Simulation summary

Crystal & Space group & Case & Method & Remark & Result \\
\hline
quartz (silicon(IV) oxide) & P3$_2$21, trigonal & As$_{\mathrm{Si}}$-Ga$_{\mathrm{Si}}$ pair, charge -1, spin 1/2, about C1 symmetry, nucleus: O with 1 Si at 1.62 Å and 1 As at 1.84 Å, 1.84 Å from the atom with the most spin & PBEsol on HSE06 geometries & this charge is never the stable one & isotropic hyperfine parameter a for ¹⁷O -108 MHz; A$_{dip}$(¹⁷O) (A∥ = A$_{iso}$ + 2A_dip) -38.0 MHz; ¹⁷O NQCC -5.34 MHz; spin density integrated over the atom's Voronoi cell 0.230 electrons \\
hydroxylated anatase TiO2(001), with 4.7 terminal OH per nm² & - & etch step *Ti + *OH + HI(g) → *Ti-I + H2O(g) (HI turning OH into H2O), 1.28 nm² cell & RPBE//r²SCAN+rVV10 & not checked against measurements; a barrierless path may exist; a higher saddle may lie on the way; the saddle covers only a later part of the step; the saddle covers only part of the step; the saddle may be that of another motion & reverse activation barrier relative to the adsorbed products -0.01 eV \\